Q: What does r²SCAN ΔSCF on r²SCAN+rVV10 geometries give for a surface Ga atom (bonded to 3 O, and to N of the adsorbate; 1.3 Å below the adsorbate-free surface's top heavy atom) beside the adsorbed product of the step O-Sn(NMe2)3* + H2O → O-Sn(NMe2)2(OH)* + HNMe2 (earlier: Sn(NMe2)4 binds at O-H and loses NMe2 as HNMe2) on amorphous InGaZnO₄ with 6.9 OH groups/nm² (0.86 nm⁻² coverage) (remark: its lab check passed, but had no case like this; one small patch, and a learned potential made the glass; the surface is metastable, as it has a lower form; its calibration, in a metal, may not carry over; the product may have lower forms)?
A: The core-level Ga 2p3/2 binding energy (from the vacuum level of the adsorbate-free surface, calibrated to one measured line) is 1122.03 eV.

Q: What does r²SCAN ΔSCF on r²SCAN+rVV10 geometries give for a surface Ga atom (bonded to 3 N, and to O of the adsorbate; 0.1 Å below the adsorbate-free surface's top heavy atom; one of 5 alike) beside reacted W(CO)6 (split into C6O5W (on Ga and N) and O (on Ga)) on bare GaN(10-10) (coverage 1.01 per nm²) (remark: its lab check passed, but had no case like this; its calibration, in a metal, may not carry over; other products may be lower)?
A: The core-level Ga 2p3/2 binding energy (from the vacuum level of the adsorbate-free surface, calibrated to one measured line) is 1122.07 eV.

Task: estimate the HSE06 ΔSCF on r²SCAN+rVV10 geometries result for a surface Ga atom (bonded to 2 As, and to O of the adsorbate; 1.1 Å below the adsorbate-free surface's top heavy atom) beside reacted O3 (split into O2 (on As and Ga) and O (on As and Ga)) on clean In₀.₅Ga₀.₅As(110) (0.69 nm⁻² coverage) (remark: its lab check passed, but had no case like this; the alloy is an ordered stand-in; its calibration, in a metal, may not carry over; other products may be lower).
Answer: core-level Ga 2p3/2 binding energy (from the vacuum level of the adsorbate-free surface, calibrated to one measured line) 1122.33 eV

Q: What does PBEsol ΔSCF on r²SCAN+rVV10 geometries give for a surface Ga atom (bonded to 5 O, and to O of the adsorbate; 1.8 Å below the adsorbate-free surface's top heavy atom) beside the adsorbed product of the step O-GaEt2* + N2O → O-GaEt(OEt)* + N2 (earlier: GaEt3 binds at O-H and loses Et as C2H6) on OH-terminated β-Ga₂O₃(010) with 5.8 terminal and 5.8 bridging hydroxyls per nm² (0.73 nm⁻² coverage) (remark: its lab check passed, but had no case like this; its calibration, in a metal, may not carry over; the product may have lower forms)?
A: The core-level Ga 2p3/2 binding energy (from the vacuum level of the adsorbate-free surface, calibrated to one measured line) is 1122.09 eV.

Q: What does PBEsol ΔSCF on r²SCAN+rVV10 geometries give for a Ga atom (bonded to 3 C, and to N of the surface) of intact adsorbed GaEt3 on clean AlN(101̄0) (1.08 nm⁻² coverage) (remark: its lab check passed, but had no case like this; its calibration, in a metal, may not carry over; at best metastable, as a reacted form is lower)?
A: The core-level Ga 2p3/2 binding energy (from the vacuum level of the adsorbate-free surface, calibrated to one measured line) is 1121.68 eV.

Q: What does r²SCAN ΔSCF on r²SCAN+rVV10 geometries give for a Ga atom (in C2H6Ga; bonded to 2 C, and to Ge of the surface) of reacted GaMe3 (split into C2H6Ga (on Ge) and CH3 (on Ge)) on hydrogen-passivated Ge(100)-2×1 surface with a single H on every dimer atom (0.78 nm⁻² coverage) (remark: its lab check passed, but had no case like this; its calibration, in a metal, may not carry over; other products may be lower)?
A: The core-level Ga 2p3/2 binding energy (from the vacuum level of the adsorbate-free surface, calibrated to one measured line) is 1121.93 eV.

Q: What does HSE06 ΔSCF on r²SCAN+rVV10 geometries give for a Ga atom (in CH3Ga; bonded to C, and to 2 N of the surface) of reacted GaMe3 (split into CH3Ga (on N) and 2 × CH3 (on Si)) on bare (101̄0) β-Si₃N₄ (0.76 nm⁻² coverage) (remark: its lab check passed, but had no case like this; its calibration, in a metal, may not carry over; other products may be lower)?
A: The core-level Ga 2p3/2 binding energy (from the vacuum level of the adsorbate-free surface, calibrated to one measured line) is 1123.91 eV.

Q: What does PBEsol ΔSCF on r²SCAN+rVV10 geometries give for a Ga atom (in Cl5Ga2; bonded to 3 Cl, and to O of the surface) of the adsorbed product of the step O-H* + Ga2Cl6 → O-Ga2Cl5* + HCl on hydroxylated α-Al2O3(0001), with 15.3 bridging OH per nm² (coverage 0.73 per nm²) (remark: its lab check passed, but had no case like this; its calibration, in a metal, may not carry over; the product may have lower forms)?
A: The core-level Ga 2p3/2 binding energy (from the vacuum level of the adsorbate-free surface, calibrated to one measured line) is 1122.01 eV.

Task: estimate the PBEsol ΔSCF on r²SCAN+rVV10 geometries result for a surface Ga atom (bonded to 3 As, and to O of the adsorbate; 0.5 Å below the adsorbate-free surface's top heavy atom) beside intact adsorbed H2O on clean GaAs(110) (0.74 nm⁻² coverage) (remark: its lab check passed, but had no case like this; its calibration, in a metal, may not carry over).
Answer: core-level Ga 2p3/2 binding energy (from the vacuum level of the adsorbate-free surface, calibrated to one measured line) 1121.85 eV

Task: estimate the r²SCAN ΔSCF on r²SCAN+rVV10 geometries result for a Ga atom (bonded to 3 Cl, and to O of the surface) of intact adsorbed GaCl3 on hydroxylated m-HfO₂(1̄11) with terminal and bridging OH coverages of 2.3 and 2.3 nm⁻² (0.76 nm⁻² coverage) (remark: its lab check passed, but had no case like this; its calibration, in a metal, may not carry over).
Answer: core-level Ga 2p3/2 binding energy (from the vacuum level of the adsorbate-free surface, calibrated to one measured line) 1123.60 eV